{"formula": "PdIrNb2", "sg": "P4/mmm, tetragonal", "xc": "DFT (r2SCAN)", "spectral width of the indefinite-permittivity range [eV]": 0.00, "mean imaginary part of the interband dielectric function from 800 to 2500 nm": 34}